{"compound": "gaseous PbF4", "system": "name: lead tetrafluoride", "method": "binary-encounter-Bethe (BEB) theory on G0W0 levels//ωB97X-D3(BJ)", "remark": "not checked against measurements; too low, as an outer core shell is left out", "total electron-impact ionization cross section at 500 eV [Å²]": 4.65, "total electron-impact ionization cross section at 1000 eV [Å²]": 2.95}